{"compound": "*CH3CCH → *CH2CCH + *H over Mo(111)", "method": "harmonic transition-state theory on r2SCAN+rVV10//rev-vdW-DF2", "remark": "the same calculation in rev-vdW-DF2 missed its lab check on barriers", "200 °C forward rate constant, log10(k/s⁻¹)": 8.7, "300 °C forward rate constant, log10(k/s⁻¹)": 9.4, "400 °C forward rate constant, log10(k/s⁻¹)": 9.9, "log10 of the backward rate constant in site⁻¹ s⁻¹ at 300 °C and unit coverages": 4.6, "base-10 logarithm of the reactive sticking coefficient at 300 °C": 0.0}
{"compound": "cyclo[C(C(C)(CH2))CHCHCCHCH]* + O* → cyclo[C(C(C)(CH))CHCHCCHCH]* + OH* on Ru(10-11)", "method": "harmonic transition-state theory on optB88-vdW//rev-vdW-DF2", "remark": "the same calculation in rev-vdW-DF2 missed its lab check on barriers", "log10 k_fwd (s⁻¹ per site, unit coverages) at 200 °C": -4.1, "log10 k_fwd (s⁻¹ per site, unit coverages) at 300 °C": -1.0, "log10 k_fwd (s⁻¹ per site, unit coverages) at 400 °C": 1.2, "log10 of the backward rate constant in site⁻¹ s⁻¹ at 300 °C and unit coverages": 3.8}
{"compound": "the reaction CH3C* → CH3* + C* on Rh(211)", "method": "harmonic transition-state theory on rev-vdW-DF2", "remark": "this method missed its lab check on barriers", "200 °C forward rate constant, log10(k/s⁻¹)": 0.3, "300 °C forward rate constant, log10(k/s⁻¹)": 2.6, "400 °C forward rate constant, log10(k/s⁻¹)": 4.2, "log10 of the backward rate constant in site⁻¹ s⁻¹ at 300 °C and unit coverages": 2.0}